{"formula": "CuAu-ordered AlGaAs2", "sg": "P-4m2, tetragonal", "xc": "HSE06@PBE", "calculated direct gap Eg,dir [eV]": 1.827}
{"formula": "trigonal yttrium indium nitride (YInN2)", "sg": "P3m1, trigonal", "xc": "r2SCAN", "calculated direct gap Eg,dir [eV]": 1.129}
{"formula": "cubic mercury fluoride (HgF2)", "sg": "Fm-3m, cubic", "case": "P = 3 GPa", "xc": "PBEsol", "calculated direct gap Eg,dir [eV]": 0.761}
{"formula": "B3 BeS", "case": "-3% uniaxial strain parallel to [111]", "xc": "r2SCAN0", "calculated direct gap Eg,dir [eV]": 7.576}